Within r2SCAN, Co₄LuB₄ (space group No. 86) (remark: the magnetic order is undecided) is found to have a highest magnetic moment on any atom of 0.27 μ_B, a magnetisation μ_0M of 0.00 T, a magnitude of the spin polarization at the Fermi level of 0.0 % and an energy by which FM order is favored over the best competing order of -1.2 meV per magnetic atom.

ilmenite-type ZnGeO3 (space group R-3) was studied in HSE06, where its calculated energy band gap equals 4.4 eV.

Y2TiSiO7 (space group Pm) was studied in r2SCAN, where its ΔH_f equals -3.5 eV per atom.

Within r2SCAN+rVV10, In2AsSeI (space group Pmn21) is found to have an electron DOS mass of 0.14 mₑ, a minimum directional electron effective mass of 0.13 mₑ, an effective electron mass m_n* in the direction of largest mass of 0.18 mₑ, a vertical energy gap from the conduction band edge to the next band up of 1.21 eV, a density of states effective mass of holes m_dh of 1.94 mₑ and a smallest principal effective mass of holes of 0.40 mₑ.